First-principles data

h-BN (P63/mmc), Cl substituting for N / r2SCAN+rVV10 / minimum Cl–B interatomic distance in charge state +2: 1.88 angstrom / displacement of Cl from the lattice site in charge state +2: 0.81 angstrom / minimum Cl–B interatomic distance in charge state +1: 1.87 angstrom / displacement of Cl from the lattice site in charge state +1: 1.08 angstrom / minimum Cl–B interatomic distance in charge state 0: 1.83 angstrom / displacement of Cl from the lattice site in charge state 0: 1.38 angstrom